| Compound | Case | Functional | Remark | Base-10 logarithm of the reverse rate constant (s⁻¹) including zero-point energy at 125 °C | Base-10 logarithm of the reverse rate constant (s⁻¹) including zero-point energy at 400 °C |
|---|---|---|---|---|---|
| threefold-coordinated In atom (two P neighbors, one O neighbor, one dangling bond) near the Al2O3/In-terminated InP(001) interface | 0.4 Å into the InP from interface 2, the lower cation-terminated (001) face of InP against Al2O3, total charge +1, reaction: In-H → bare In + H in a nearby bond | r²SCAN + transition-state theory with a kT/h prefactor | one path at one site in one model; the bonds that change differ from those named; the products have a lower arrangement; not checked against measurements | 8.0 | 10.2 |
| Ga dangling bond with two As and one O back-bond near the Al2O3/cation-terminated In0.5Ga0.5As(001) interface | 0.5 Å into the In0.5Ga0.5As from interface 1, the upper cation-terminated (001) face of In0.5Ga0.5As against Al2O3, total charge 0, reaction: Ga-H + H2O → Ga-OH + H2 | HISS + transition-state theory with a kT/h prefactor | one path at one site in one model; the products have a lower arrangement; not checked against measurements | -1.9 | 4.4 |
| interface model 2 of SiO2 on Si(001) | Si dangling bond (backed by three Si, a model of the Pb1 centre) near the interface, 1.1 Å into the Si from interface 2, total charge 0, reaction: Si• + HF → Si-F + H | r²SCAN+rVV10 + transition-state theory with a kT/h prefactor | one path at one site in one model; the released atom ends up bonded, not free; an end point may not be fully relaxed; the products have a lower arrangement; not checked against measurements | -4.5 | 2.8 |
| near-interface O vacancy in Al2SiO5/GaN(0001) | 2.4 Å into the amorphous Al2SiO5 from interface 1, the Ga face, (0001), of GaN against Al2SiO5, total charge 0, reaction: Si-Si + H2 → Si-H + H-Si | RPBE + transition-state theory with a kT/h prefactor | one path at one site in one model; not checked against measurements | -12.1 | -1.6 |